We ran rev-vdW-DF2 on PhSH adsorbed on bare θ-TaN(0001), ending in Ta (undissociated, 1.12 molecules/nm²) (remark: the surface is metastable, as it has a lower form; at best metastable, as a reacted form is lower in r2SCAN+rVV10) and found that its shortest bond from adsorbate C to surface Ta is 2.17 Å.